DFT results

DFT-HSE06 gives a Si atom (bonded to 3 O at 1.64 to 1.65 Å and 1 Si at 2.63 Å; 1.3 Å from the defect's centre; 3.1 Å into the amorphous SiO2 from the interface) at an O vacancy (charge 0; 3.0 Å into the amorphous SiO2 from the interface) in a stack of SiO$_2$/Si$_{0.5}$Ge$_{0.5}$(001) strained to Si (remark: one small model of the interface; the alloy is an ordered stand-in) a q$_{IAO}$(Si) in the ground state of 1.39 e. DFT-HSE06 predicts that a Si atom (bonded to 2 O at 1.56 to 1.57 Å and 1 C at 1.80 Å; 2.2 Å from the defect's centre; 0.9 Å into the amorphous SiO2 from the interface at the C face (000-1) of 4H-SiC) at an O vacancy (charge +2; 1.5 Å into the amorphous SiO2 from the interface at the C face (000-1) of 4H-SiC) in a stack of nitrided SiO2 on the polar faces of 4H-SiC (remark: one small model of the interface) has a q$_{IAO}$(Si) in the ground state of 1.62 e.